First-principles data

formula, symmetry, case, method, remark, computed band gap [eV], experiment
CsK₃Cl₄, Cmmm, +3% equibiaxial strain in (010), DFT (PBEsol), -, 4.8, -
CdHgZnTe₃, Imm2, -, RS-DDH, -, 0.9, -
SrPdAu₄, P-6m2, -, HSE06 hybrid DFT, -, 0.0, -
CsLiZrF₆, P312, -, MS-PBEl, -, 7.4, -
MgAl, Pm-3m, -, HSEsol, -, 0.0, "MgAl (phase not stated): band gap = 0 eV (metallic, no gap)"
MoPtZn, P4mm, -, HISS+SOC, -, 0.0, -
Ge₂BiSbSe₅, Cm, uniaxially strained by -0.5% along [100], LAK, -, 0.2, -
TiMoN₂, Amm2, -, HSE06 hybrid DFT, -, 0.0, -
MgZn₃S₃Te, P3m1, in the unit cell of CdZn₃S₃Te, HISS+SOC, -, 1.0, -
Hf₆Ga₂C, P4/mmm, in the unit cell of Ti₆Ga₂C, HSE06 hybrid DFT, -, 0.0, -
BaIrF6, R-3m, +0.75% biaxial strain in the (11-20) plane, r2SCAN meta-GGA, "doubtful: the cells may be in different spin or electronic states, so their differences needn't come from the stated change", 0.5, -
CuSnS₃, R-3, "-2.25% uniaxial deformation along [0001], cell otherwise fixed", HSE06+D3(BJ), -, 0.0, -
CaCdZn₂S₄, Amm2, -, r2SCAN meta-GGA, -, 2.2, -
MoN, P6₃/mmc, -1.2% equibiaxial strain in (11-20), HSE06 hybrid DFT, -, 0.0, "unstrained MoN (phase not stated): band gap = 0 eV (a metal, no gap)"
Pd₂CuSn₄, R-3m, P = 1 GPa, HISS, -, 0.0, -
HfIrCoAl, F-43m, -, MN12-SX, -, 0.0, -
Sc₂MgO₄, R3m, -, HSE06 hybrid DFT, -, 4.6, -
MgCd₃STe₃, Pm, -, DD-RSH-CAM, -, 1.7, -
body-centered cubic Nb, -, "+2% (001) biaxial strain, out-of-plane dimension fixed", HSE06 hybrid DFT, -, 0.0, "unstrained Nb (Im-3m): band gap = 0 eV (a metal, no gap)"
NiAu₂Zn, I-4m2, -, HSEsol, -, 0.0, -
MgCuP, F-43m, -, PBE0, -, 2.3, -
ScHfZnCd, P4mm, -, HSE06 hybrid DFT, -, 0.0, -
MgP₄, P2₁/c, -, HSE06 hybrid DFT, -, 1.2, -
AgGaSe₂, I-42d, in the unit cell of AgGaS₂, PBE0, -, 2.5, "unstrained AgGaSe2 (chalcopyrite, I-42d): band gap = 1.8 eV (298 K)"